InGaSe2, sheet by PBEsol+D3 (remark: doubtful) -> electron affinity 4.29 eV